DFT results

Crystal, Symmetry, System, Theory, Remark, Result
diamond (carbon), -, "Ti in an interstitial position, neutral charge state, defect density 1×10²⁰ cm⁻³", r²SCAN + T-matrix and Boltzmann transport, this method missed its lab check, "lattice thermal conductivity at 300 K (with only the defect's force-constant change, as if it had no mass) 711 W/(m K)"
Si (silicon), -, "B in an interstitial position, q = +1, defect density 1×10²⁰ cm⁻³, without phonon-carrier scattering", PBEsol (partly with r²SCAN force constants) + T-matrix and Boltzmann transport, "the same calculation in r2SCAN missed its lab check on dopants that give free carriers; from a small supercell, whose images affect the defect strongly", "lattice thermal conductivity at 300 K (with only the defect's force-constant change, as if it had no mass) 95.5 W/(m K)"
ZnInGaO₄ (indium gallium zinc oxide), R3m, "Ti substitutional on Zn, ordered host, defect charge +2, defect density 1E20/cm³, carrier scattering of phonons omitted, direction-averaged", PBEsol (partly with r²SCAN force constants) + T-matrix and Boltzmann transport, "the same calculation in r2SCAN missed its lab check on dopants that give free carriers; the defect's scattering is probably a little low; the real, disordered material conducts heat much less well", lattice thermal conductivity at 300 K (with only the defect's force-constant change) 20.4 W/(m K)
c-boron nitride, -, "H in an interstitial position, q = -1, defect density 1×10²⁰ cm⁻³, without phonon-carrier scattering", PBEsol (partly with r²SCAN force constants) + T-matrix and Boltzmann transport, the same calculation in r2SCAN missed its lab check on dopants that give free carriers; the defect's scattering is probably a little low, lattice thermal conductivity at 300 K (free paths limited by boundaries to 20 nm) 58.1 W/(m K); lattice thermal conductivity at 300 K (free paths limited by boundaries to 100 nm) 141 W/(m K); lattice thermal conductivity at 300 K (free paths limited by boundaries to 1000 nm) 259 W/(m K)
zinc-blende silicon carbide, -, "Ni in an interstitial position, neutral charge state, defect density 1×10²⁰ cm⁻³", PBEsol (partly with r²SCAN force constants) + T-matrix and Boltzmann transport, the same calculation in r2SCAN missed its lab check; may not be converged in the phonon mesh, lattice thermal conductivity at 300 K (free paths limited by boundaries to 20 nm) 30.7 W/(m K); lattice thermal conductivity at 300 K (free paths limited by boundaries to 100 nm) 68.8 W/(m K); lattice thermal conductivity at 300 K (free paths limited by boundaries to 1000 nm) 113 W/(m K)
β-silicon nitride, -, "Sc substitutional on Si, -1 charge state, excluding phonon scattering by free carriers, isotropic average", HSE06 (partly with r²SCAN force constants) + T-matrix and Boltzmann transport, the same calculation in r2SCAN missed its lab check on dopants that give free carriers; the defect's scattering is probably a little low; this method makes the pure crystal's conductivity far too high, lattice thermal conductivity at 300 K (1e17 defects/cm³) 204 W/(m K); lattice thermal conductivity at 300 K (1e18 defects/cm³) 198 W/(m K); lattice thermal conductivity at 300 K (1e19 defects/cm³) 161 W/(m K); lattice thermal conductivity at 300 K (1e20 defects/cm³) 81.2 W/(m K)
bixbyite indium oxide, -, "Li in an interstitial position, q = +1, defect density 1×10²⁰ cm⁻³, without phonon-carrier scattering", r²SCAN + T-matrix and Boltzmann transport, this method missed its lab check on dopants that give free carriers; the defect's scattering is probably a little low, "lattice thermal conductivity at 300 K (with only the defect's force-constant change, as if it had no mass) 12.6 W/(m K)"
MgO (magnesium oxide), -, "Sb substitutional on Mg, q = +3, defect density 1×10²⁰ cm⁻³, without phonon-carrier scattering", PBEsol (partly with r²SCAN force constants) + T-matrix and Boltzmann transport, the same calculation in r2SCAN missed its lab check on dopants that give free carriers; the defect's scattering is probably a little low, lattice thermal conductivity at 300 K (free paths limited by boundaries to 20 nm) 15.1 W/(m K); lattice thermal conductivity at 300 K (free paths limited by boundaries to 100 nm) 22.2 W/(m K); lattice thermal conductivity at 300 K (free paths limited by boundaries to 1000 nm) 28.7 W/(m K)
Ge (germanium), -, "substitutional vanadium, defect charge -1, spin moment 2 μ_B, concentration 1·10²⁰ cm⁻³, neglecting scattering by free electrons and holes", HSE06 (partly with r²SCAN force constants) + T-matrix and Boltzmann transport, "the same calculation in r2SCAN missed its lab check on dopants that give free carriers; leaves out scattering by the defect's spin or reorientation; from a small supercell, whose images affect the defect strongly", lattice thermal conductivity at 300 K (free paths limited by boundaries to 20 nm) 7.02 W/(m K); lattice thermal conductivity at 300 K (free paths limited by boundaries to 100 nm) 13.5 W/(m K); lattice thermal conductivity at 300 K (free paths limited by boundaries to 1000 nm) 22.5 W/(m K)
zinc-blende GaAs, F-43m, "interstitial H, charge +1, no free-carrier scattering, 1e20 defects/cm³", HSE06 (partly with r²SCAN force constants) + T-matrix and Boltzmann transport, "the same calculation in r2SCAN missed its lab check on dopants that give free carriers; the defect's scattering is probably a little low; from a small supercell, whose images affect the defect strongly; rough, as an atom is too loosely held to be harmonic", "lattice thermal conductivity at 300 K (with only the defect's force-constant change, as if it had no mass) 28.5 W/(m K)"
cubic aluminum phosphide, -, "O in an interstitial position, neutral charge state", r²SCAN + T-matrix and Boltzmann transport, "this method missed its lab check; may not be converged in the phonon mesh; rough, as an atom is too loosely held to be harmonic; its structure depends on the supercell's size", lattice thermal conductivity at 300 K (1e17 defects/cm³) 106 W/(m K); lattice thermal conductivity at 300 K (1e18 defects/cm³) 104 W/(m K); lattice thermal conductivity at 300 K (1e19 defects/cm³) 93.7 W/(m K); lattice thermal conductivity at 300 K (1e20 defects/cm³) 59.2 W/(m K); lattice thermal conductivity at 300 K (1e21 defects/cm³) 20.3 W/(m K)
ZnO (zinc oxide), -, "Cu in an interstitial position, charge state +1, free-carrier scattering neglected, defect concentration 1 × 10²⁰ cm⁻³, directionally averaged", PBEsol (partly with r²SCAN force constants) + T-matrix and Boltzmann transport, the same calculation in r2SCAN missed its lab check on dopants that give free carriers; the defect's scattering is probably a little low, "lattice thermal conductivity at 300 K (with only the defect's force-constant change, as if it had no mass) 27.6 W/(m K)"
β-gallium oxide, C2/m, "As substitutional on Ga, direction-averaged, octahedral Ga position, defect charge +2, N_defect = 1 x 10^20 cm^-3, carrier scattering of phonons omitted", HSE06 (partly with r²SCAN force constants) + T-matrix and Boltzmann transport, the same calculation in r2SCAN missed its lab check on dopants that give free carriers, lattice thermal conductivity at 300 K (with only the defect's mass change) 16.2 W/(m K)
wurtzite GaN, P63mc, "Be on Ga's site, charge -1, no free-carrier scattering, 1e20 defects/cm³", r²SCAN + T-matrix and Boltzmann transport, this method missed its lab check on dopants that give free carriers; the defect's scattering is probably a little low, lattice thermal conductivity at 300 K (perpendicular to c) 160 W/(m K); lattice thermal conductivity at 300 K (along c) 156 W/(m K)
zinc-blende InP, F-43m, "Na on In's site, charge -2, no free-carrier scattering, 1e20 defects/cm³", r²SCAN + T-matrix and Boltzmann transport, this method missed its lab check on dopants that give free carriers; the defect's scattering is probably a little low, lattice thermal conductivity at 300 K (with only the defect's force-constant change) 20.7 W/(m K)
cubic BAs, F-43m, "Sn on B's site, charge +1, no free-carrier scattering, 1e20 defects/cm³", PBEsol (partly with r²SCAN force constants) + T-matrix and Boltzmann transport, "the same calculation in r2SCAN missed its lab check on dopants that give free carriers; from a small supercell, whose images affect the defect strongly", lattice thermal conductivity at 300 K (free paths limited by boundaries to 20 nm) 18.0 W/(m K); lattice thermal conductivity at 300 K (free paths limited by boundaries to 100 nm) 46.3 W/(m K); lattice thermal conductivity at 300 K (free paths limited by boundaries to 1000 nm) 85.9 W/(m K)
m-hafnium oxide, -, "oxygen monovacancy (V_O), 4-coordinate O site, q = +2, defect density 1e20 cm⁻³, no phonon-carrier scattering, a < b < c setting", PBEsol (partly with r²SCAN force constants) + T-matrix and Boltzmann transport, the same calculation in r2SCAN missed its lab check on dopants that give free carriers; the defect's scattering is probably a little low; the host's anharmonic force constants fit less well than usual; a lower structure may have been missed; this charge state may not be the stable one, lattice thermal conductivity at 300 K (along a) 10.5 W/(m K); lattice thermal conductivity at 300 K (along b) 11.5 W/(m K); lattice thermal conductivity at 300 K (perpendicular to a and b) 9.05 W/(m K)
rutile germanium dioxide, -, "As substitutional on Ge, q = +1, defect density 1×10²⁰ cm⁻³, without phonon-carrier scattering", r²SCAN + T-matrix and Boltzmann transport, this method missed its lab check on dopants that give free carriers; the defect's scattering is probably a little low; the change in the bonds probably reaches beyond the atoms calculated, lattice thermal conductivity at 300 K (perpendicular to c) 42.9 W/(m K); lattice thermal conductivity at 300 K (along c) 68.8 W/(m K)
AlN (aluminum nitride), -, "As substitutional on N, uncharged defects at 1E20/cm3, mean over crystal directions", r²SCAN + T-matrix and Boltzmann transport, this method missed its lab check, lattice thermal conductivity at 300 K (with only the defect's mass change) 166 W/(m K); lattice thermal conductivity at 300 K (with only the defect's force-constant change) 198 W/(m K)
rutile tin dioxide, -, "Au substitutional on Sn, +1 charge state, excluding phonon scattering by free carriers, isotropic average", r²SCAN + T-matrix and Boltzmann transport, this method missed its lab check on dopants that give free carriers; the defect's scattering is probably a little low, lattice thermal conductivity at 300 K (1e17 defects/cm³) 47.1 W/(m K); lattice thermal conductivity at 300 K (1e18 defects/cm³) 47.0 W/(m K); lattice thermal conductivity at 300 K (1e19 defects/cm³) 46.2 W/(m K); lattice thermal conductivity at 300 K (1e20 defects/cm³) 39.6 W/(m K); lattice thermal conductivity at 300 K (1e21 defects/cm³) 21.5 W/(m K)
sapphire (alumina), -, "Co substitutional on Al, defect conc. 1E20/cm3, q = -1, 3 unpaired e⁻, directional avg., excl. free-carrier scattering", r²SCAN + T-matrix and Boltzmann transport, this method missed its lab check on dopants that give free carriers; leaves out scattering by the defect's spin or reorientation, lattice thermal conductivity at 300 K (with only the defect's mass change) 36.0 W/(m K)
AlAs (aluminum arsenide), -, "Si substitutional on As, q = -1, defect density 1×10²⁰ cm⁻³, without phonon-carrier scattering", r²SCAN + T-matrix and Boltzmann transport, this method missed its lab check on dopants that give free carriers; the defect's scattering is probably a little low, lattice thermal conductivity at 300 K (with only the defect's force-constant change) 83.7 W/(m K)
baddeleyite (zirconia), -, "zirconium monovacancy (V_Zr), charge state -4, free-carrier scattering neglected, defect concentration 1 × 10²⁰ cm⁻³, directionally averaged", PBEsol (partly with r²SCAN force constants) + T-matrix and Boltzmann transport, the same calculation in r2SCAN missed its lab check on dopants that give free carriers; the defect's scattering is probably a little low; the change in the bonds probably reaches beyond the atoms calculated; the host's anharmonic force constants fit less well than usual; a lower structure may have been missed; this charge state may not be the stable one, lattice thermal conductivity at 300 K (free paths limited by boundaries to 20 nm) 3.93 W/(m K); lattice thermal conductivity at 300 K (free paths limited by boundaries to 100 nm) 5.11 W/(m K); lattice thermal conductivity at 300 K (free paths limited by boundaries to 1000 nm) 6.40 W/(m K)
zinc-blende boron phosphide, F4̄3m, "Zr substitutional on B, +1 charge state, Zr displaced from the lattice site on relaxation, without phonon–carrier scattering", HSE06 (partly with r²SCAN force constants) + T-matrix and Boltzmann transport, "the same calculation in r2SCAN missed its lab check on dopants that give free carriers; from a small supercell, whose images affect the defect strongly", lattice thermal conductivity at 300 K (1e17 defects/cm³) 527 W/(m K); lattice thermal conductivity at 300 K (1e18 defects/cm³) 477 W/(m K); lattice thermal conductivity at 300 K (1e19 defects/cm³) 323 W/(m K); lattice thermal conductivity at 300 K (1e20 defects/cm³) 130 W/(m K)